Simulation summary

RPBE//r2SCAN+rVV10 run on otherwise clean GaAs(001)-c(4×4)β, reaction C2H5* → C2H5(g) (desorption of a radical) at a surface As atom, a neighbouring As bears nothing, the dimer is the middle one of its block, 1.28 nm² cell (remark: not checked against measurements) finished: desorption reaction energy = 0.67 eV